Computed values

When Sr3ZnPtO6 in R-3c is calculated with DFT (r2SCAN), the mean linear thermal expansion at 300 K is 13.6 ppm/K, the mean linear thermal expansion from 300 to 1000 K is 14.8 ppm/K, the fully quasi harmonic thermal expansion at 300 K is 14.8 ppm/K, the mean Gruneisen parameter at 300 K is 1.91, the thermal pressure at 300 K is 4.8 MPa/K and the zero point swelling is 0.75 % of volume.